Simulation summary

α-quartz SiO₂ (P3₂21, #154), Ga–As complex (Ga_Si–As_Si), charge -1, spin 1/2, about C1 symmetry, nucleus: O with 1 Si at 1.62 Å and 1 As at 1.88 Å, 1.88 Å from the atom with the most spin | HSE (remark: this charge is never the stable one) | ¹⁷O A-tensor eigenvalue of smallest magnitude: -53.3 MHz | ¹⁷O principal hyperfine coupling constant (middle by magnitude): -53.6 MHz | largest-magnitude principal value of the ¹⁷O hyperfine tensor: -185 MHz | core correction A1c to the ¹⁷O Fermi-contact hyperfine coupling: 35.9 MHz
ordered Hf₀.₅Zr₀.₅O₂ (Pc, #7), Ti–Sc complex (Ti_Hf–Sc_Hf), polar orthorhombic phase, Hf and Zr in alternate (001) planes, charge 0, spin 1/2, about C1 symmetry, nucleus: O with 1 Sc at 2.16 Å, 1 Ti at 2.16 Å, 1 Zr at 2.28 Å and 2 O at 2.40 to 2.48 Å, with the most spin | HSE (remark: a lower, rearranged state exists) | ¹⁷O A-tensor eigenvalue of smallest magnitude: 67.5 MHz | ¹⁷O principal hyperfine coupling constant (middle by magnitude): 70.0 MHz | largest-magnitude principal value of the ¹⁷O hyperfine tensor: -288 MHz | core correction A1c to the ¹⁷O Fermi-contact hyperfine coupling: 103 MHz
baddeleyite (ZrO₂), Nb–Ga complex (Nb_Zr–Ga_Zr), charge +1, spin 1/2, about C1 symmetry, nucleus: O with 3 Zr at 2.04 to 2.20 Å, 2.73 Å from the atom with the most spin | HSE (remark: a lower, rearranged state exists) | ¹⁷O A-tensor eigenvalue of smallest magnitude: -1.35 MHz | ¹⁷O principal hyperfine coupling constant (middle by magnitude): -1.74 MHz | largest-magnitude principal value of the ¹⁷O hyperfine tensor: -27.0 MHz | core correction A1c to the ¹⁷O Fermi-contact hyperfine coupling: 7.09 MHz
monoclinic HfO₂, Cu–Si complex (Cuᵢ–Si_Hf), charge +2, spin 1/2, about C1 symmetry, nucleus: O with 1 Si at 1.84 Å, 1 Cu at 1.91 Å and 2 Hf at 2.40 to 2.42 Å, 1.91 Å from the atom with the most spin | HSE | ¹⁷O A-tensor eigenvalue of smallest magnitude: -13.7 MHz | ¹⁷O principal hyperfine coupling constant (middle by magnitude): -13.8 MHz | largest-magnitude principal value of the ¹⁷O hyperfine tensor: -66.7 MHz | core correction A1c to the ¹⁷O Fermi-contact hyperfine coupling: 14.1 MHz
theta-Al₂O₃, H–H complex (Hᵢ–Hᵢ), charge +1, spin 1/2, about C1 symmetry, nucleus: O with 4 Al at 1.82 to 2.00 Å, 2.25 Å from the atom with the most spin | HSE (remark: this charge is never the stable one) | ¹⁷O A-tensor eigenvalue of smallest magnitude: -17.6 MHz | ¹⁷O principal hyperfine coupling constant (middle by magnitude): -17.7 MHz | largest-magnitude principal value of the ¹⁷O hyperfine tensor: -33.2 MHz | core correction A1c to the ¹⁷O Fermi-contact hyperfine coupling: 3.59 MHz
beta-Ga2O3 (C2/m), Hg on Ga's site, charge +1, spin 1, on the Ga site with 6 O at a mean 2.00 Å, about Cs symmetry, nucleus: O with 3 Ga at 1.89 to 2.13 Å and 1 Hg at 2.14 Å, 2.14 Å from the atom with the most spin | HSE | ¹⁷O A-tensor eigenvalue of smallest magnitude: -1.03 MHz | ¹⁷O principal hyperfine coupling constant (middle by magnitude): -1.10 MHz | largest-magnitude principal value of the ¹⁷O hyperfine tensor: -70.9 MHz | core correction A1c to the ¹⁷O Fermi-contact hyperfine coupling: 19.9 MHz
Si₂N₂O (Cmc2₁, #36), P–B complex (P_Si–B_Si), charge +1, spin 1/2, about C1 symmetry, nucleus: O with 2 Si at 1.61 to 1.65 Å, 2.69 Å from the atom with the most spin | HSE (remark: not fully relaxed) | ¹⁷O A-tensor eigenvalue of smallest magnitude: -7.86 MHz | ¹⁷O principal hyperfine coupling constant (middle by magnitude): -7.95 MHz | largest-magnitude principal value of the ¹⁷O hyperfine tensor: -20.7 MHz | core correction A1c to the ¹⁷O Fermi-contact hyperfine coupling: 3.13 MHz
MgO (Fm-3m), S on O's site, charge +3, spin 1/2, about C1 symmetry, nucleus: O with 6 Mg at 2.10 to 2.17 Å, 2.84 Å from the atom with the most spin | HSE (remark: this charge is never the stable one) | ¹⁷O A-tensor eigenvalue of smallest magnitude: 1.96 MHz | ¹⁷O principal hyperfine coupling constant (middle by magnitude): 2.12 MHz | largest-magnitude principal value of the ¹⁷O hyperfine tensor: -40.6 MHz | core correction A1c to the ¹⁷O Fermi-contact hyperfine coupling: 12.0 MHz
cubic Y₂O₃, N–Ca complex (N_O–Ca_Y), charge -1, spin 1/2, on the Y site with 6 O at a mean 2.28 Å, about C1 symmetry, nucleus: O with 3 Y at 2.21 to 2.27 Å and 1 Ca at 2.38 Å, 3.05 Å from the atom with the most spin | HSE | ¹⁷O A-tensor eigenvalue of smallest magnitude: -1.12 MHz | ¹⁷O principal hyperfine coupling constant (middle by magnitude): -1.17 MHz | largest-magnitude principal value of the ¹⁷O hyperfine tensor: -9.42 MHz | core correction A1c to the ¹⁷O Fermi-contact hyperfine coupling: 2.06 MHz
anatase TiO₂ (I4₁/amd, #141), Ti-site Mn (Mn_Ti), charge -1, spin 2, about D2d symmetry, nucleus: O with 2 Ti at 1.85 to 1.92 Å and 1 Mn at 2.02 Å, 2.02 Å from the atom with the most spin, mean of 4 alike | HSE | ¹⁷O A-tensor eigenvalue of smallest magnitude: -9.40 MHz | ¹⁷O principal hyperfine coupling constant (middle by magnitude): -9.81 MHz | largest-magnitude principal value of the ¹⁷O hyperfine tensor: -11.6 MHz | core correction A1c to the ¹⁷O Fermi-contact hyperfine coupling: 0.48 MHz
HfSiO₄ (I4₁/amd, #141), Hf-site Fe (Fe_Hf), charge -2, spin 2, about D2d symmetry, nucleus: O with 1 Si at 1.60 Å, 1 Hf at 2.15 Å and 1 Fe at 2.16 Å, 2.16 Å from the atom with the most spin, mean of 4 alike | HSE | ¹⁷O A-tensor eigenvalue of smallest magnitude: -9.21 MHz | ¹⁷O principal hyperfine coupling constant (middle by magnitude): -9.55 MHz | largest-magnitude principal value of the ¹⁷O hyperfine tensor: -13.8 MHz | core correction A1c to the ¹⁷O Fermi-contact hyperfine coupling: 0.44 MHz
ZrSiO₄ (I4₁/amd, #141), H–F complex (Hᵢ–F_O), charge -1, spin 1/2, about C1 symmetry, nucleus: O with 1 Si at 1.65 Å and 2 Zr at 2.17 to 2.25 Å, 4.49 Å from the atom with the most spin | HSE | ¹⁷O A-tensor eigenvalue of smallest magnitude: -5.84 MHz | ¹⁷O principal hyperfine coupling constant (middle by magnitude): -5.97 MHz | largest-magnitude principal value of the ¹⁷O hyperfine tensor: -6.94 MHz | core correction A1c to the ¹⁷O Fermi-contact hyperfine coupling: 0.00 MHz
rutile SnO₂ (P4₂/mnm, #136), Sn-site Ru (Ru_Sn), charge +1, spin 3/2, about D2h symmetry, nucleus: O with 1 Ru at 1.95 Å and 2 Sn at 2.11 to 2.13 Å, 1.95 Å from the atom with the most spin, mean of 4 alike | HSE | ¹⁷O A-tensor eigenvalue of smallest magnitude: -1.49 MHz | ¹⁷O principal hyperfine coupling constant (middle by magnitude): 4.99 MHz | largest-magnitude principal value of the ¹⁷O hyperfine tensor: -13.9 MHz | core correction A1c to the ¹⁷O Fermi-contact hyperfine coupling: 5.22 MHz